First-principles data

amorphous Mg<sub>70</sub>Zn<sub>27</sub>Ag<sub>3</sub> | DFT-r2SCAN (remark: a learned potential made the glass; this method failed its lab check) | total thermal conductivity at 300 K 15.9 W/(m K) | electronic thermal conductivity at 300 K 15.4 W/(m K) | vibrational thermal conductivity at 300 K 0.51 W/(m K)
amorphous Si<sub>0.56</sub>C<sub>0.1</sub>H<sub>0.34</sub> (ρ = 2.097 g/cm³) | r2SCAN+rVV10 (remark: a learned potential made the glass; the alloy has partly unmixed) | harmonic heat capacity (100 K) 0.342 J/(g K) | harmonic heat capacity (150 K) 0.525 J/(g K) | harmonic heat capacity (200 K) 0.669 J/(g K) | harmonic heat capacity (250 K) 0.779 J/(g K) | harmonic heat capacity (300 K) 0.863 J/(g K) | harmonic heat capacity (400 K) 0.982 J/(g K)
amorphous La59Lu31Hf10 oxide | DFT-r2SCAN (remark: a learned potential made the glass) | static dielectric constant 22.316
amorphous SiO<sub>2</sub>-BaO (38 mol% BaO, balance SiO<sub>2</sub>) | r2SCAN+rVV10 (remark: a learned potential made the glass) | Cahill-Pohl minimum thermal conductivity at 300 K 0.77 W/(m K) | Cahill-Pohl minimum thermal conductivity at high temperature 0.84 W/(m K) | longitudinal speed of sound 4.50 km/s | transverse speed of sound 2.48 km/s